DFT results

YScFe4 (space group F-43m), -0.5% biaxial strain in the (001) plane by DFT (PBEsol) → D(E) averaged from about 0.2 eV below to about 0.2 eV above E_F 0.805 states/eV per atom, electron spin polarization in an energy window around E_F 11.53 %, maximum local spin moment 1.624 Bohr magnetons, strain-induced change in total energy 0.406 meV atom⁻¹, avg. in-plane stress (+ = tension) -0.973 GPa
cubic lanthanum aluminate (space group Pm3̄m) by DFT (PBE) → calculated smallest direct gap 3.651 eV; vs expt.: LaAlO3 (perovskite, R-3c): band gap = 5.6 eV
W3MoO12 (space group P4), -3% biaxial strain in the (001) plane, other dimensions held by PW91+U (remark: doubtful) → directional harmonic mean hole mass ⟨1/m_h*⟩⁻¹ 1.368 m_0
La₃ScO₆ (space group Pm) by DFT (PBEsol) (remark: doubtful: it relaxed to a cell whose proportions differ from the given one's by over 8%) → enthalpy of formation -3.52 eV atom⁻¹
SnGeSeTe (space group R3m), biaxial ε_∥ = -1%, (112̄0) plane by PET-OMat-S (machine-learned potential) → mean atomic volume 28.1 Å3/atom
Al₄PAs₃ (space group Pmm2) by r²SCANh → calculated bandgap energy 2.13 eV
NaLiI₆O₁₆ (space group P4̄), P = 5 GPa by HSE06+D3(BJ) → calculated bandgap energy 3.97 eV
Na₂SnTeO₆ (space group R3̄) by DFT (PBEsol) → elastic modulus C33 225.0 GPa, elastic modulus C44 58.87 GPa
TeSe (space group P3₂21) by GW (G₀W₀@PBE) → calculated smallest direct gap 0.414 eV; vs expt.: Se0.5Te0.5 (alloy, P3121): optical gap = 0.75 eV (approximate, nominal composition, optical absorption)
TiW (space group Cmmm), ε_biax = -3% in the (001) plane, all other strains zero by DFT (LDA) → D(E) averaged from about 0.2 eV below to about 0.2 eV above E_F 1.331 states/eV per atom, average Fermi velocity 4.308 10⁵ m/s
Al₇Te₁₀ (space group R32) by PET-OMat-S (machine-learned potential) → mean atomic volume 34.1 Å3/atom
NaNiGeO₄ (space group P2₁2₁2₁) by PBE+U → a-axis lattice constant 7.327 Å, b lattice parameter 7.448 Å, cell length c 7.718 Å
Sr₄V₂O₉ (space group P6₃/m) by PBE+U → a-axis lattice constant 5.758 Å, cell length c 15.64 Å
TaNb₅N₆ (space group P6̄2m), biaxial ε_∥ = -0.8%, (0001) plane by DFT (PBEsol) → calculated bandgap energy 0.00 eV
PdNi (space group R3̄m), starting from the CuPt-type structure by SevenNet-l3i5 (machine-learned potential) → mean atomic volume 13.4 Å3/atom
hexagonal yttrium oxide (space group P3̄m1) by DFT (LDA) → calculated bandgap energy 4.04 eV; vs expt.: Y2O3 (Ia-3): band gap = 5.6 eV (approximate)